triclinic MoS8Ta2W (P1) by HSE06+D3(BJ) (remark: doubtful: the cells may differ in a second way, such as a distortion that only some of them made, so their differences needn't come from the stated change) -> mixing energy relative to TaWS4 and TaMoS4 in the Cm structure -6.438 meV/atom